Computed values

[V(H₃SiO₄)(H₂O)₅]2+ in water (octahedral, triplet, ligand bound by 1 O, protonated at O ×3; ligand, in any protonation state: silicate) was studied in ωB97M-V/SMD//B3LYP-D4 with no outer waters, where its Wiberg bond order from V to the ligand's O equals 0.75, its lowest Wiberg bond order from V to water equals 0.32 and its highest Wiberg bond order from V to water equals 0.36.